sublimation 1/2 Al2(C11H21N3Si2)2(Me)2(s) → AlC12H24N3Si2(g) (C11H21N3Si2 has SMILES C[Si](C)(C)N=c1cccc([N-][Si](C)(C)C)[n-]1), molecular crystal, space group P21/c, Z = 4 in the primitive cell; PBE0-D4//rev-vdW-DF2 (remark: the same calculation in rev-vdW-DF2 missed its lab check on differences between like compounds); magnitude of the static lattice energy (vibrations neglected) 337.4 kJ mol⁻¹; sublimation enthalpy at 298 K, estimated as the static lattice energy magnitude minus 2RT 332.4 kJ mol⁻¹
5-layer stack of H-MoTe2 in AbA CaC BcB CaC AbA stacking, site letters run upward through the stack, cations lowercase and anions uppercase; LDA (remark: not checked against measurements); Ev vs. top-surface vacuum level -5.070 eV; CBM vs. vacuum (top surface) -4.308 eV
amorphous phase of In-Ga-Zn-O with 1:4:1 cation stoichiometry, O atom (bonded to 1 In and 2 Ga; 3.28 Å from the defect) at an O vacancy (charge +2; the missing O was bonded to 1 Ga and 2 Zn; nearest metals Ga at 2.2 Å, Zn at 2.4 Å, Zn at 2.6 Å, Ga at 3.2 Å and Ga at 3.5 Å); r2SCAN (remark: such values missed their lab check; a learned potential made the glass; includes a lasting rearrangement of the glass); ¹⁷O quadrupole coupling C_Q (eQV_zz/h) 5.97 MHz; EFG asymmetry parameter η 0.10
N_O defect near the interface between amorphous HfO2 and the amorphous In2O3 beneath it, a-In2O3 side of interface 1, d = 0.6 Å; HISS (remark: one site in one model; the glass itself may hold the carrier; includes a wider rearrangement of the stack; a lower state of another sort isn't counted; the same calculation in HSE06 missed its lab check); Fermi level above the amorphous In2O3 VBM at which charge states +5 and +2 have equal formation energy 2.61 eV
bare (110)-oriented W, band of the umbrella of CH3 bonded to C (the higher in wavenumber of 2 such; one mode per cell) at the reacting site after the step Ru(dmbd)(CO)3 → Ru(dmbd)(CO)2* + CO* (dmbd = 2,3-dimethylbutadiene), lateral cell size 1.1 nm²; r2SCAN+rVV10 (remark: not checked against measurements; the product may have lower forms); surface-normal component of the infrared intensity per cell 2.1 km/mol
bare Si0.5Ge0.5(100), with buckled dimers (p(2×2)), Cl atom (bonded to Ta; Cl-Ta 2.31 Å; one of 3 alike) of intact adsorbed TaCl5, coverage 0.82 per nm²; r2SCAN on r2SCAN+rVV10 geometries (remark: one random arrangement of the alloy; partly dissociated, with a bond stretched by over 18%); Q_Bader of Cl (ground state) -0.54 e; full span of initial-state Cl 2p3/2 XPS shifts within the set of like atoms (highest − lowest) 0.11 eV
cubic diamond (C), Zn substitutional, spin magnetic moments of 2 and 1 μB in charge states 0 and -1, respectively; HSE06 (remark: the spin is unsure); ΔQ (0/-1) 0.57 amu^½ Å; maximum atomic displacement between charge states 0 and -1 0.05 Å
Al[CH3CH(CH2)CH3]3 adsorbed on NiAl(100) terminated by a layer of Al atoms; r2SCAN+rVV10//rev-vdW-DF2 (remark: the same calculation in rev-vdW-DF2 missed its lab check on binding energies; some starts fell apart, so it may be short-lived); harmonic Gibbs free energy of adsorption at 10 Pa and 200 °C -0.46 eV; harmonic Gibbs free energy of adsorption at 10 Pa and 300 °C -0.15 eV; harmonic Gibbs free energy of adsorption at 10 Pa and 400 °C 0.15 eV
quartz (SiO2) in P3221, #154, As replacing Si paired with a missing Si atom, global-minimum configuration found for each charge state; DD-r2SCAN (remark: depends on the cell's size; not checked against measurements); transition level ε(0/1+) measured from the VBM 4.32 eV; pressure coefficient of the (+1/0) transition level relative to the valence band maximum 36 meV/GPa; pressure derivative of the (+1/0) level depth below the conduction-band minimum 93 meV/GPa
BH2 adsorbed on Mo(321) with an B precoverage of 16.2 nm⁻², simulation cell of 1.11 nm² in the surface plane; rev-vdW-DF2 (remark: the search may have missed a lower arrangement of the layer); shortest bond between an B atom of the adsorbate and an B atom of the surface 1.87 Å; minimum bond length from adsorbed-species boron to surface molybdenum 2.29 Å; minimum bond length from adsorbed-species hydrogen to surface molybdenum 1.93 Å; longest B-H bond length in the adsorbate 1.36 Å
titanium-doped InAs (F-43m) with a dopant concentration of 5.6×10²⁰ atoms/cm³ (3.12% of the indium replaced), periodic neutral dopants, r2SCAN+rVV10 lattice of the undoped material, dopant site symmetry -42m, SOC not included; r2SCAN (remark: not checked against measurements; another form is close in energy, and other methods may prefer it); computed bandgap shift upon doping, measured between the host-like band edges 0.196 eV
aqueous [Y(C6H4O7)(H2O)5]⁻, dodecahedral, singlet, ligand bound by 1 alcohol O and 2 carboxyl O; ligand, in any protonation state: citrate; B3LYP-D4/C-PCM with no outer waters; Y–O (ligand alcohol) bond distance 2.187 Å; min. Y–O bond length (ligand carboxyl O) 2.313 Å; max r(Y–O) for bound carboxyl O 2.349 Å; shortest Y–O(aqua) bond length 2.445 Å; d_max(Y–OH2) 2.476 Å
HCOOH* → HCOO* + H* on Rh(111) with 1.3 hfac ligands per nm² preadsorbed, 1.57 nm² cell, hfac: hexafluoroacetylacetonate; harmonic transition-state theory on r2SCAN+rVV10//rev-vdW-DF2 (remark: the same calculation in rev-vdW-DF2 missed its lab check on clean surfaces' barriers; any barrier to entering the layer is left out; the slab's lower magnetic state isn't used); log10(sr) at 300 °C, with sr the reactive sticking coefficient without blocking by the layer 0.0
water-induced rupture of the Si–Si bond in the model SiGe cluster SiF3-Si(GeH3)3 in aqueous medium, model with 3 extra explicit waters, reacting associatively in pure water; LC-ωPBE-D3(BJ)/SMD//B3LYP-D4 (remark: this method missed its lab check); Gibbs free energy barrier at 25 °C (largest rise from the reactants or any preceding minimum) 95.8 kJ mol⁻¹; lg(k/s⁻¹) per bond from Eyring theory in pure H2O at 25 °C -4.0
amorphous phase of In-Ga-Zn-O with 1:3:6 cation stoichiometry, O atom (bonded to 1 Ga and 3 Zn; 3.38 Å from the defect) at an O vacancy (charge 0; the missing O was bonded to 1 Ga and 3 Zn; nearest metals Ga at 1.6 Å, Zn at 1.7 Å, Zn at 1.8 Å, Zn at 2.7 Å and Zn at 3.0 Å); HSE06 on r2SCAN geometries (remark: such values missed their lab check; a learned potential made the glass); ¹⁷O quadrupole coupling C_Q (eQV_zz/h) -2.85 MHz
Cu in Fm-3m, #225, cleavage fracture on a (100) plane decorated with Se_Cu substitutional defects, Γ_Se = 3.92 nm⁻² (1 per 4 primitive 2D cells), cell charge q = 0, cleaved between atomic planes spaced by 1.79 Å; RPBE on rescaled r2SCAN geometries (remark: not checked against measurements); relaxed W_sep (total for the two surfaces) 1.615 J m-2